Computed values

Compound, Symmetry, measured, Method, Result
ZrZn2Al, "P4/mmm, No. 123", -, r2SCAN, density 6.26 g/cm³; energy above competing phases -1 meV/atom; cohesive energy 3.49 eV/atom; states at Fermi level 0.30 per eV per atom
Mg2SiTe4, "Pnma, No. 62", -, r2SCAN, density 4.60 g/cm³; energy above competing phases 20 meV/atom; cohesive energy 3.08 eV/atom
BaAg2P2, "I4/mmm, No. 139", -, r2SCAN, density 6.45 g/cm³; energy above competing phases 66 meV/atom; cohesive energy 3.44 eV/atom; states at Fermi level 0.14 per eV per atom
Na3PO4, Pnma, Na3PO4 (P-421c): cohesive energy 3550.7 kJ/mol (298 K), r2SCAN, density 2.80 g/cm³; energy above competing phases 27 meV/atom; cohesive energy 4.59 eV/atom
HoHf3TaC5, "R3m, No. 160", -, r2SCAN, density 12.29 g/cm³; energy above competing phases 35 meV/atom; states at Fermi level 0.15 per eV per atom
Cs2SiF6, Fm-3m, -, r2SCAN, density 3.86 g/cm³; energy above competing phases -87 meV/atom; cohesive energy 4.69 eV/atom
La3Th5P8, "R-3m, No. 166", -, r2SCAN, density 7.24 g/cm³; energy above competing phases 2 meV/atom; cohesive energy 6.08 eV/atom; states at Fermi level 0.44 per eV per atom
RbTlP2Se6, "Imm2, No. 44", -, r2SCAN+rVV10, density 4.78 g/cm³; energy above competing phases 8 meV/atom; cohesive energy 3.09 eV/atom
demicheleite-(Br) (BiSBr), -, "density 6.83 g/cm³ (298 K, X-ray)", r2SCAN+rVV10, density 6.50 g/cm³; energy above competing phases -41 meV/atom; cohesive energy 3.02 eV/atom
RaOs4Sb12, Im-3, -, r2SCAN, density 9.72 g/cm³; energy above competing phases -19 meV/atom; cohesive energy 4.00 eV/atom; states at Fermi level 0.70 per eV per atom
AlSnO(BO3), "Pnma, No. 62", -, r2SCAN+rVV10, density 4.66 g/cm³; energy above competing phases -22 meV/atom; cohesive energy 6.15 eV/atom
La3Hf2N6, "I4/mmm, No. 139", -, PBEsol, density 8.28 g/cm³; states at Fermi level 0.41 per eV per atom
NaNiAs, "P4/nmm, No. 129", -, r2SCAN, density 4.87 g/cm³; energy above competing phases 6 meV/atom; cohesive energy 3.29 eV/atom; states at Fermi level 0.68 per eV per atom
ScGeSb, "P4/nmm, No. 129", -, r2SCAN, density 6.18 g/cm³; cohesive energy 4.02 eV/atom; states at Fermi level 0.577 per eV per atom
Sn(NH3)2Br2, "C2, No. 5", -, r2SCAN+rVV10, density 3.16 g/cm³; energy above competing phases 11 meV/atom; cohesive energy 3.28 eV/atom
RhAu3Sn4, "P2/m, No. 10", -, r2SCAN+rVV10, density 11.35 g/cm³; energy above competing phases 11 meV/atom; cohesive energy 4.12 eV/atom; states at Fermi level 0.40 per eV per atom
MoO3·2H2O, "P1, No. 1", H2MoO4(H2O) (P21/c): density 3.124 g/cm³ (288 K), r2SCAN+rVV10, density 2.81 g/cm³; energy above competing phases 15 meV/atom; cohesive energy 4.42 eV/atom
wurtzstannite Cu2CdGeS4, -, "density 4.6067 g/cm³ (orthorhombic, from X-ray cell)", r2SCAN+rVV10, density 4.68 g/cm³; energy above competing phases -4 meV/atom; cohesive energy 3.76 eV/atom
NiBi6Br, "Cm, No. 8", -, r2SCAN+rVV10, density 9.16 g/cm³; energy above competing phases 40 meV/atom; cohesive energy 2.81 eV/atom; states at Fermi level 0.28 per eV per atom
MgSc2F8, "Amm2, No. 38", -, r2SCAN, density 2.63 g/cm³; energy above competing phases 63 meV/atom; cohesive energy 5.61 eV/atom
Ag2Sn, "Pnma, No. 62", -, r2SCAN, density 9.35 g/cm³; cohesive energy 2.91 eV/atom; states at Fermi level 0.333 per eV per atom
Sr(HF2)2, "P4/mmm, No. 123", -, r2SCAN, density 3.10 g/cm³; energy above competing phases 22 meV/atom; cohesive energy 4.21 eV/atom
Cs2S2, "Immm, No. 71", density 3.83 g/cm³, r2SCAN+rVV10, density 3.30 g/cm³; energy above competing phases 12 meV/atom; cohesive energy 3.08 eV/atom
CuSi2P3, "Imm2, No. 44", -, r2SCAN+rVV10, density 3.32 g/cm³; energy above competing phases 5 meV/atom; cohesive energy 4.33 eV/atom